Calculated properties

At the DD-PBE0 level, fluorine substituting for oxygen in amorphous indium gallium zinc oxide (In:Ga:Zn = 2:1:1) (first shell of the O site before the defect is introduced: Ga at 1.79 Å, Zn at 1.93 Å, In at 2.08 Å) (remark: a learned potential made the glass; not checked against measurements; one site in one model) shows a reaction energy of filling the O vacancy (negative if favourable) (from ½F2, charge 0 when empty and +1 when filled, Fermi level at the conduction band minimum) of -4.31 eV and a reaction energy of filling the O vacancy (negative if favourable) (from ½F2, charge +2 when empty and +1 when filled, Fermi level at the conduction band minimum) of -5.34 eV.

According to HISS, Cl_O in low-density a-InGaZnO₄ (4.75 g/cm³) (per-site values, averaged) (remark: a learned potential made the glass; not checked against measurements; the sites that gave a value needn't be typical) has a reaction energy of filling the O vacancy (negative if favourable) (from ½Cl2, charge 0 when empty and +1 when filled, Fermi level at the conduction band minimum) of -1.78 eV and a reaction energy of filling the O vacancy (negative if favourable) (from ½Cl2, charge +2 when empty and +1 when filled, Fermi level at the conduction band minimum) of -3.17 eV.